First-principles data

- wolframite-type scandium orthotantalate: BLYP calculated smallest direct gap 3.847 eV
- T1-phase NaNbO3 (space group Cmcm), -4.5% biaxial strain in the (001) plane: PBEsol energy relative to the unstrained cell 46.00 meV/atom, mean in-plane stress, positive in tension -14.88 GPa
- O3-sodium cobalt oxide (space group R-3m, rhombohedral), under uniaxial strain of -4.5% in the [0001] direction: PBEsol (remark: doubtful) static dielectric constant 10.8
- TaNb2VO10 (space group Pm, monoclinic): MACE-MPA-0 (machine-learned potential) volume 14.1 Å³/atom
- LiPF6 (space group R-3): PBE (remark: doubtful) hole mass (harmonic mean over directions) 8.961 m_e
- CsCl-type cobalt monoaluminide, pressurized to 2.5 GPa: revTPSS volume 11.1 Å³/atom
- MoVTe2Se2 (space group P3m1, trigonal), (0001)-plane biaxial strain: +1%: LDA density of states within about 0.2 eV of the Fermi level 0.336 states/eV per atom, spin polarisation near the Fermi level -39.15 %, largest spin moment on one atom 0.850 μB, energy relative to the unstrained cell 2.372 meV/atom, mean in-plane stress, positive in tension 1.701 GPa
- ordered Mg0.5Zn0.5SiO3 (space group C2/c, monoclinic), sheared by +1.5% between the [100] and [010] axes: PBE mean electron effective mass 0.47 m_e
- ordered Cd0.5Zn0.5S (space group P3m1, trigonal): PBEsol hole mass (harmonic mean over directions) 0.419 m_e
- KLaTi2O6 (space group Fm-3m, cubic): PBE calculated band gap 1.82 eV
- Mn2Fe3 (space group Fmmm), +2.4% uniaxial strain along [010], other dimensions held: PBEsol mean distance to the nearest neighbour 2.400 Å, shortest distance from Mn to its first shell of neighbours 2.359 Å, longest distance from Mn to its first shell of neighbours 2.438 Å
- KLaMg2O4 (space group P4/mmm, tetragonal): HSE06@PBE calculated band gap 2.60 eV
- ordered Ge0.75Sn0.25 (space group Cm, monoclinic): r2SCAN+SOC calculated band gap 0.00 eV
- Mg4Ta2S9 (space group P-3c1): PBEsol density 4.209 g/cm³, mean distance to the nearest neighbour 2.429 Å, lattice constant a 6.290 Å, lattice constant c 17.22 Å, mean distance from the S site to its 4 nearest neighbours 2.531 Å
- θ-Al2O3 (space group C2/m), +3% biaxial strain in the (001) plane: rigid-ion Morse (force field) energy relative to the unstrained cell 18.29 meV/atom, mean in-plane stress, positive in tension 11.04 GPa
- Li2La2V3O10 (space group I4/mmm, tetragonal): PBE+U lattice constant a 3.917 Å, lattice constant c 26.21 Å